DFT results

Crystal, Symmetry, Theory, Volume [Å³/atom]
CsBe2As2, I4/mmm, r²SCAN+rVV10, 21